DFT results

triclinic CsKH2O2 [P1] was studied in r2SCAN+D3(BJ) (remark: doubtful: it includes the strain energy of another functional's geometry), where its E_mix (ref. KHO and CsHO, both Cmc21) equals 30.88 meV/atom.